| Compound | Space group | System | Theory | Remark | Result |
|---|---|---|---|---|---|
| orthorhombic CsKPdBr4 | Pmmm, #47 | - | HSE | - | computed bandgap 2.57 eV |
| trigonal ordered Hg0.25Mg0.75S0.75Se0.25 | P3m1, #156 | - | GGA-PBEsol | - | elastic stiffness c13 41.02 GPa; elastic stiffness c33 80.37 GPa; elastic stiffness c44 14.27 GPa; νH 0.368; polycrystalline longitudinal sound velocity 4.465 km/s; polycrystalline shear wave velocity 2.037 km/s |
| orthorhombic Ta2NbN3 | Pmc2_1, #26 | +1.5% biaxial strain parallel to (100), zero out-of-plane strain | PET-OMat-S (machine-learned potential) | - | strain energy 11.19 meV/atom; mean in-plane normal stress in the tension-positive convention 9.984 GPa |
| Mo2S3Se | P-3m1 | +3% biaxial strain in the (0001) plane | LDA | doubtful: the gap is so narrow that the bands may be inverted | CBM effective mass 0.56 m0 |